Simulation summary

| formula | symmetry | case | functional | remark | formation energy E_f [eV] | measured |
|---|---|---|---|---|---|---|
| zinc-blende InAs | F-43m | neutral In interstitial, 32-atom cell, As-rich | optB88-vdW | doubtful: it includes the strain energy of another functional's geometry | 3.9 | - |
| ZrRuNiSi2 | I-4m2, no. 119 | neutral vacancy on the nickel sublattice, 25-atom cell, chemical potentials of the pure elements | DFT (PBE) | - | 2.2 | - |
| hcp Al | P63/mmc | neutral Al vacancy, under -2.4% of biaxial strain in the (0001) plane, 36-atom cell, from the pure elements | EAM (force field) | - | 0.8 | Al (fcc, Fm-3m): vacancy formation energy = 0.67 eV |
| 4H-SiC | - | neutral carbon antisite on the silicon site (site 2 of 2), supercell of 32 atoms, under carbon-rich conditions | DFT (PBE) | - | 3.3 | - |
| La3Al11 | C2/m, no. 12 | neutral vacancy on the aluminum sublattice (12-fold site), supercell of 28 atoms, under lanthanum-rich conditions | DFT (PBE) | doubtful: it includes the strain energy of another functional's geometry | 0.7 | - |
| HfSnO4 | Cmmm, no. 65 | neutral tin antisite on the hafnium site, 24-atom cell, chemical potentials of the pure elements | DFT (PBEsol) | doubtful | 5.7 | - |
| InGaAl2N4 | P-42m | neutral Ga-on-In antisite, 32-atom cell, from the pure elements | DFT (r2SCAN) | - | -1.5 | - |
| NaSr2LaTi4O12 | P-42m, no. 111 | neutral titanium antisite on the strontium site (20-fold site), 40-atom cell, chemical potentials of the pure elements | DFT (r2SCAN) | doubtful: it includes the strain energy of another functional's geometry | 4.0 | - |